Crystal & Symmetry & Functional & Remark & Enthalpy of formation [eV/atom] \\
\hline
Ga2AgW & P4/mmm & PBEsol & - & 0.17 \\
Pt2Si2S5O & Cm & LDA & doubtful: it includes the strain energy of another functional's geometry & -0.85 \\